[r2SCAN] Σ3 (111)[1-10] symmetric tilt grain boundary in CsCl-type RuAl: shortest Al-Al distance = 2.92 Å, shortest Al-Ru distance = 2.49 Å, shortest Ru-Ru distance = 2.32 Å
[r2SCAN] the Σ7 (321)[-111] symmetric tilt grain boundary in CsCl-type IrAl: shortest Al-Al distance = 2.80 Å, shortest Al-Ir distance = 2.43 Å, shortest Ir-Ir distance = 2.82 Å
[r2SCAN] Σ5 (430)/(100)[001] asymmetric tilt grain boundary in fcc Al: shortest Al-Al distance = 2.55 Å
[r2SCAN] the Σ17 (334)[1-10] symmetric tilt grain boundary in CsCl-type RhAl (remark: a lower structure may exist): shortest Al-Al distance = 2.63 Å, shortest Al-Rh distance = 2.34 Å, shortest Rh-Rh distance = 2.87 Å